Calculated properties

[r2SCAN+U] Li4V2(HPO4)3(PO4) [P1, #1]: formation energy = -2.35 eV atom⁻¹
[r2SCAN] MoFeGa [P-62m]: formation energy = 0.03 eV atom⁻¹